Calculated properties

Calculations on TiGe2O6 (space group P42/mnm, #136) with r²SCAN yield an average volume per atom of 10 Å^3/atom.